{"compound": "In3AlAs4", "space_group": "Cm", "method": "GW (G0W0 from PBE)", "calculated E_g (direct) [eV]": 0.991}
{"compound": "ZrHf2SiO8", "space_group": "Cmmm, no. 65", "system": "at the lattice parameters of Hf2ZrTiO8", "method": "DFT (PBEsol)", "calculated E_g (direct) [eV]": 2.485}